DFT results

[r2SCAN ΔSCF on r2SCAN+rVV10 geometries] clean NiSi(010) surface (indexed in Pnma with b as the shortest axis), C atom (bonded to 3 H and C; one of 4 alike) of intact adsorbed Hf(NEtMe)4, coverage = 0.44/nm2 (remark: its lab check passed, but had no case like this; the thin slab distorts; the surface is metastable, as it has a lower form; a charge-transfer final state, so the main line may lie higher): C 1s BE (vs. E_F, one-point calibration to experiment) = 286.06 eV
[r2SCAN ΔSCF on r2SCAN+rVV10 geometries] amorphous Al2O3 with 7.2 OH per nm², C atom (bonded to 3 H and N; one of 10 alike) of intact adsorbed Ta(NMe2)5, coverage 0.45 per nm² (remark: its lab check passed, but had no case like this; one small patch, and a learned potential made the glass; the surface is metastable, as it has a lower form; partly dissociated, with a bond stretched by over 18%; at best metastable, as a reacted form is lower; a bond of the surface opens): E_B(C 1s) (adsorbate-free surface E_vac = 0, calibrated to one experimental line) = 290.30 eV
[r2SCAN ΔSCF on r2SCAN+rVV10 geometries] β-Si3N4(0001) with 6.0 OH and 6.0 NH per nm², C atom (bonded to 3 H and In; one of 3 alike) of intact adsorbed InMe3, coverage 0.67 per nm² (remark: its lab check passed, but had no case like this; the surface is metastable, as it has a lower form): E_B(C 1s) (adsorbate-free surface E_vac = 0, calibrated to one experimental line) = 288.75 eV
[PBEsol ΔSCF on r2SCAN+rVV10 geometries] amorphous HfO₂ with 6.7 OH groups/nm², C atom (bonded to 3 H and Al; one of 2 alike) of intact adsorbed AlHMe2, coverage = 0.84/nm2 (remark: its lab check passed, but had no case like this; one small patch, and a learned potential made the glass): E_B(C 1s) (adsorbate-free surface E_vac = 0, calibrated to one experimental line) = 287.79 eV
[HSE06 ΔSCF on r2SCAN+rVV10 geometries] α-cristobalite SiO2(101) with 4.9 single silanols per nm², C atom (in C8H19HfN2O2; bonded to 2 O and C) of the adsorbed product of the step O-Hf(NEtMe)3* + AcOH → O-Hf(NEtMe)2(OAc)* + HNEtMe (earlier: Hf(NEtMe)4 binds at O-H and loses NEtMe as HNEtMe), coverage 0.61 per nm² (remark: its lab check passed, but had no case like this; the product may have lower forms; less sure, as electrons probably drifted into a level that the hole pulls down): E_B(C 1s) (adsorbate-free surface E_vac = 0, calibrated to one experimental line) = 294.43 eV
[r2SCAN ΔSCF on r2SCAN+rVV10 geometries] Si(100)-(2×1), with one F on each dimer atom, C atom (bonded to 3 H and Al; C-Al 1.97 Å; one of 2 alike) of intact adsorbed AlMe3, coverage 0.85 per nm² (remark: its lab check passed, but had no case like this; at best metastable, as a reacted form is lower): E_B(C 1s) (adsorbate-free surface E_vac = 0, calibrated to one experimental line) = 288.22 eV
[HSE06 ΔSCF on r2SCAN+rVV10 geometries] hydroxylated monoclinic ZrO₂(1̄11) surface (4.5 bridging OH/nm²), C atom (bonded to 2 H, C and Ga; C-C 1.53 Å, C-Ga 1.98 Å; one of 2 alike) of intact adsorbed GaEt3, coverage = 0.75/nm2 (remark: its lab check passed, but had no case like this; a bond of the surface opens): E_B(C 1s) (adsorbate-free surface E_vac = 0, calibrated to one experimental line) = 288.02 eV
[r2SCAN ΔSCF on r2SCAN+rVV10 geometries] amorphous InGaZnO₄ with 6.9 OH groups/nm², C atom (bonded to 2 H, N and C; C-N 1.45 Å, C-C 1.53 Å; one of 2 alike) of intact adsorbed SiH2(NEt2)2, coverage = 0.43/nm2 (remark: its lab check passed, but had no case like this; one small patch, and a learned potential made the glass; the surface is metastable, as it has a lower form; at best metastable, as a reacted form is lower; a bond of the surface opens): E_B(C 1s) (adsorbate-free surface E_vac = 0, calibrated to one experimental line) = 290.22 eV
[r2SCAN ΔSCF on r2SCAN+rVV10 geometries] clean Ta(110), C atom (in C4F2; bonded to C, and to 4 Ta of the surface) of reacted hexafluorobutadiene (split into 4 × F (on Ta) and C4F2 (on Ta)), coverage = 0.81/nm2 (remark: its lab check passed, but had no case like this; other products may be lower): C 1s BE (vs. E_F, one-point calibration to experiment) = 283.01 eV
[RPBE ΔSCF on r2SCAN+rVV10 geometries] Ru(0001) with one hcp-bound O atom per four top-layer Ru atoms (2×2 periodicity), C atom (bonded to 3 H and C; one of 6 alike) of intact adsorbed SiH2(NHtBu)2, coverage = 0.57/nm2 (remark: its lab check passed, but had no case like this; at best metastable, as a reacted form is lower): C 1s BE (vs. E_F, one-point calibration to experiment) = 284.41 eV
[RPBE ΔSCF on r2SCAN+rVV10 geometries] clean Pt(111), C atom (bonded to O and 2 C, and to Pt of the surface; C-O 1.36 Å, C-C 1.49 to 1.53 Å, C-surface Pt 2.11 Å) of intact adsorbed hexafluoroacetylacetone (enol), coverage = 0.94/nm2 (remark: its lab check passed, but had no case like this): C 1s BE (vs. E_F, one-point calibration to experiment) = 285.52 eV
[HSE06 ΔSCF on r2SCAN+rVV10 geometries] hydroxylated hexagonal (wurtzite) ZnO(101̄0) with terminal OH at 3.0, bridging OH at 3.0 and H₂O at 3.0 per nm², C atom (in C2H6In; bonded to 3 H and In; one of 2 alike) of the adsorbed product of the step O-H* + InMe3 → O-InMe2* + CH4, coverage = 0.75/nm2 (remark: its lab check passed, but had no case like this; the product may have lower forms): E_B(C 1s) (adsorbate-free surface E_vac = 0, calibrated to one experimental line) = 288.77 eV
[r2SCAN ΔSCF on r2SCAN+rVV10 geometries] RuAl(110) (clean surface), C atom (bonded to H and 2 C, and to Ru of the surface; one of 2 alike) of intact adsorbed RuCp2, coverage = 1.00/nm2 (remark: its lab check passed, but had no case like this; partly dissociated, with a bond stretched by over 18%; at best metastable, as a reacted form is lower): C 1s BE (vs. E_F, one-point calibration to experiment) = 283.88 eV
[HSE06 ΔSCF on r2SCAN+rVV10 geometries] amorphous Ta2O5 with 4.7 OH per nm², C atom (in C2H3O2; bonded to 3 H and C) of reacted acetic acid (split into C2H3O2 (on Ta) and H (on O)), coverage 0.79 per nm² (remark: its lab check passed, but had no case like this; one small patch, and a learned potential made the glass; the surface is metastable, as it has a lower form; other products may be lower): E_B(C 1s) (adsorbate-free surface E_vac = 0, calibrated to one experimental line) = 289.58 eV
[r2SCAN ΔSCF on r2SCAN+rVV10 geometries] clean W(110), C atom (in C5H13O2Si; bonded to 2 H and 2 C) of reacted Si(nPr)(OMe)3 (split into C5H13O2Si (on W) and CH3O (on W)), coverage = 0.67/nm2 (remark: its lab check passed, but had no case like this; other products may be lower; a charge-transfer final state, so the main line may lie higher): C 1s BE (vs. E_F, one-point calibration to experiment) = 284.95 eV
[PBEsol ΔSCF on r2SCAN+rVV10 geometries] structurally distorted (100)-oriented cubic TaN with a bare surface, C atom (bonded to H and 2 C, and to Ta of the surface; C-C 1.47 to 1.57 Å, C-surface Ta 2.28 Å) of intact adsorbed MgCp2, coverage = 0.65/nm2 (remark: its lab check passed, but had no case like this; the thin slab distorts; the surface is metastable, as it has a lower form; partly dissociated, with a bond stretched by over 18%; the slab is probably too thin, so it may be 0.4 eV off): C 1s BE (vs. E_F, one-point calibration to experiment) = 284.07 eV
[HSE06 ΔSCF on r2SCAN+rVV10 geometries] p(2×2) asymmetric-dimer reconstruction of clean Ge(100), C atom (bonded to H, 2 C and Zr; one of 5 alike) of intact adsorbed ZrCp(NMe2)3, coverage = 0.78/nm2 (remark: its lab check passed, but had no case like this; less sure, as electrons probably drifted into a level that the hole pulls down): E_B(C 1s) (adsorbate-free surface E_vac = 0, calibrated to one experimental line) = 290.97 eV
[RPBE ΔSCF on r2SCAN+rVV10 geometries] TiN(100) (clean surface), C atom (in C6H5CoO; bonded to O and Co, and to Ti of the surface) of the adsorbed product of the step CoCp(CO)2 → Co(C5H5)(CO)* + CO*, coverage = 0.86/nm2 (remark: its lab check passed, but had no case like this; the product may have lower forms): C 1s BE (vs. E_F, one-point calibration to experiment) = 285.33 eV
[HSE06 ΔSCF on r2SCAN+rVV10 geometries] bare In0.5Ga0.5As(110), C atom (bonded to 3 H and O) of intact adsorbed MeOH, coverage 0.69 per nm² (remark: its lab check passed, but had no case like this; the alloy is an ordered stand-in; less sure, as electrons probably drifted into a level that the hole pulls down): E_B(C 1s) (adsorbate-free surface E_vac = 0, calibrated to one experimental line) = 291.69 eV
[r2SCAN ΔSCF on r2SCAN+rVV10 geometries] GaN(101̄0) (clean surface), C atom (in CH3AlCl; bonded to 3 H and Al) of reacted AlMe2Cl (split into CH3AlCl (on Ga and N) and CH3 (on Ga)), coverage = 1.01/nm2 (remark: its lab check passed, but had no case like this; other products may be lower): E_B(C 1s) (adsorbate-free surface E_vac = 0, calibrated to one experimental line) = 288.41 eV
[r2SCAN ΔSCF on r2SCAN+rVV10 geometries] hydroxylated anatase TiO₂(001) surface (4.7 terminal OH/nm²), C atom (in C4H11O3Ti; bonded to 3 H and C; one of 2 alike) of the adsorbed product of the step O-Ti(OEt)3* + H2O → O-Ti(OH)(OEt)2* + EtOH (earlier: Ti(OEt)4 monomer binds at O-H and loses OEt as EtOH), coverage = 0.78/nm2 (remark: its lab check passed, but had no case like this; the real surface's full reconstruction is left out; the product may have lower forms): E_B(C 1s) (adsorbate-free surface E_vac = 0, calibrated to one experimental line) = 289.93 eV
[PBEsol ΔSCF on r2SCAN+rVV10 geometries] clean Co(0001), C atom (in C2H6Al; bonded to 3 H and Al; C-Al 2.02 Å) of the adsorbed product of the step AlHMe2 → AlMe2* + H*, coverage = 1.19/nm2 (remark: its lab check passed, but had no case like this; the product may have lower forms): C 1s BE (vs. E_F, one-point calibration to experiment) = 283.13 eV
[r2SCAN ΔSCF on r2SCAN+rVV10 geometries] clean Mo(110), C atom (bonded to 3 H and C; one of 4 alike) of intact adsorbed Hf(NEtMe)4, coverage = 0.65/nm2 (remark: its lab check passed, but had no case like this; a charge-transfer final state, so the main line may lie higher): C 1s BE (vs. E_F, one-point calibration to experiment) = 285.44 eV
[PBEsol ΔSCF on r2SCAN+rVV10 geometries] clean Cu(111), C atom (bonded to 3 H and N; one of 2 alike) of intact adsorbed SiH3(NMe2), coverage = 1.14/nm2 (remark: its lab check passed, but had no case like this): C 1s BE (vs. E_F, one-point calibration to experiment) = 285.60 eV